A Fe interstitial in 4H-SiC (#186) (4H structure, charge state +2, defect density 1e20 cm^-3, 300 K, BTE-RTA, electron-phonon scattering not included) was studied in HSE06 (partly with r²SCAN force constants) + T-matrix and Boltzmann transport (remark: the same calculation in r2SCAN missed its lab check on dopants that give free carriers; the defect's scattering is probably a little low), where its phonon frequency (below which 50% of the heat is carried) equals 3.2 THz and its phonon mean free path (below which 50% of the heat is carried) equals 1100 nm.